Crystal  Case  Functional  Remark  Electric quadrupole interaction constant C_Q(⁶⁷Zn) [MHz]  η (EFG)
amorphous InGaZnO4 cooled from the melt at 3 K/ps  Zn atom (bonded to 4 O at 1.87 to 2.09 Å), defect-free quenched configuration #8  r2SCAN meta-GGA  such values missed their lab check; a learned potential made the glass  22.7  0.60